Simulation summary

HfO2 in Pca21, orthorhombic, oxygen-oxygen pair (O_i–O_i), ground-state configuration in each charge state
functional: DFT-HSE06
remark: not checked against measurements
shift of the defect formation energy on -1.5% hydrostatic volume change, q = -2, Fermi level pinned at the valence band maximum: 296 meV
shift of the defect formation energy on +1.5% hydrostatic volume change, q = -2, Fermi level pinned at the valence band maximum: -286 meV
formation energy at -2% (001) biaxial strain relative to the unstrained crystal, charge state -2, Fermi level at the valence band maximum: 49 meV
formation energy at +2% (001) biaxial strain relative to the unstrained crystal, charge state -2, Fermi level at the valence band maximum: -161 meV
ΔE^f (q = -2, EF = Ev, σ ∥ [100], ε = -1%): -24 meV
ΔE^f (q = -2, EF = Ev, σ ∥ [100], ε = +1%): 19 meV